When the (100) CuCsF3 surface (P4/mbm) (t_film = 9.7 Å) is calculated with DFT (LDA) (remark: doubtful), the E_vac − EF is 6.09 eV.
We ran DFT-HSE06 on the (100) surface of CaRhNiSi2 (I-4m2) (7.9 Å film) and found that its DOS within ~0.2 eV of EF is 0.507 states/eV per atom.
We ran DFT-HSE06 on a slab cut parallel to the (0001) plane of Ag3Mg (film thickness ~7 Å) and found that its DOS within ~0.2 eV of EF is 0.346 states/eV per atom.
When Pt4CaGe2 (P4_2/mnm) is calculated with TM (remark: doubtful: it includes the strain energy of another functional's geometry), the enthalpy of formation is -0.67 eV atom⁻¹.
We ran DFT-r2SCAN on Au2Ba (I4_1/amd) and found that its computed Eg is 0.00 eV.
When PbSn2Ge2STe4 (P1) is calculated with DFT-PBEsol, the volume per atom is 28.9 A^3/atom.
We ran WC on a neutral Tl_Y center in TlHgYMg (F-43m) (relative to the pure elements, supercell of 32 atoms) (remark: doubtful: it includes the strain energy of another functional's geometry) and found that its formation energy E_f is 1.92 eV.
When Pd2HfO6 (P-31m) is calculated with evGW@r2SCAN, the computed Eg is 2.91 eV.
When the (10-10) CsH surface (P6_3/mmc) (t_film = 7.4 Å) is calculated with DFT (LDA), the valence band maximum below the vacuum level is 2.14 eV.
When Y4GeBiTe2 (P2/m) is calculated with PET-MAD-S 1.6 (machine-learned potential), the Debye temperature from elastic wave velocities is 247.9 K.
When the (100) AlIn2Sb3 surface (Pmmn) (t_film = 10.0 Å) is calculated with SOGGA, the specific surface energy is 0.47 J m-2.
We ran HISS on the (010) Sn2In3Mg surface (Cmmm) (t_film = 21.4 Å) (remark: doubtful: it includes the strain energy of another functional's geometry) and found that its specific surface energy is 0.33 J m-2.
When the (101) surface of CuInSn (P42/mmc) (3.6 Å film) is calculated with DFT-r2SCAN, the E_vac − EF is 4.23 eV.
When the (110) PdCo2Fe3 surface (P4/mmm) (t_film = 7.7 Å) is calculated with DFT-r2SCAN, the specific surface energy is 2.30 J m-2.
When the (110) monoclinic wolframite NbScO4 surface (t_film = 11.0 Å) is calculated with DFT-HSE06, the specific surface energy is 1.44 J m-2.
We ran SCAN on La2P2SeS (Pnma) (remark: doubtful: it includes the strain energy of another functional's geometry) and found that its enthalpy of mixing ΔH_mix from the Pnma end members LaPS and LaPSe is 17.84 meV atom⁻¹.